DFT results

1. non-crystalline In-Ga oxide of metal composition In:Ga = 1:2, O atom (bonded to 1 In and 2 Ga; 3.90 Å from the defect) at an O vacancy (charge 0; the missing O was bonded to 4 In; nearest metals In at 1.9 Å, In at 2.1 Å, In at 2.2 Å, Ga at 3.3 Å and In at 3.6 Å): r²SCAN (remark: such values missed their lab check; a learned potential made the glass) ¹⁷O quadrupole coupling C_Q (eQV_zz/h) 6.09 MHz, EFG asymmetry parameter η 0.44
2. the gas-phase reaction SnH3Ph → SnH2 + C6H6: CCSD(T)//PBE0-D3(BJ) (remark: not checked against measurements) enthalpy of activation at 298 K (one step) 210.0 kJ mol⁻¹